DFT results

ScCu3Ag2 (R3m)
functional: MS-PBEl
remark: doubtful: it includes the strain energy of another functional's geometry
ScCu5–ScAg5 mixing energy (F-43m endmembers as reference): -26.43 meV per atom